When Be3Zn3SSe5 (P3m1) is calculated with HSE06, the calculated energy band gap is 3.27 eV.